1. aluminum nitride, Al self-interstitial, defect charge -1, C1 point symmetry: HSE06 at r2SCAN's lattice (remark: the structure may be metastable in r2SCAN; the structure changed as it relaxed) bond length Al-N (the shortest at the defect) 1.831 Å